Simulation summary

When HfGa4C4 (space group No. 164) is calculated with r²SCAN, the compression modulus is 165 GPa.
When TaTc (space group No. 221) is calculated with r²SCAN, the compression modulus is 274 GPa.
When Ti2ZnGe3 (space group No. 38) is calculated with r²SCAN, the compression modulus is 119 GPa.
We ran r²SCAN on SrPtGe (space group Pnma) and found that its compression modulus is 83 GPa.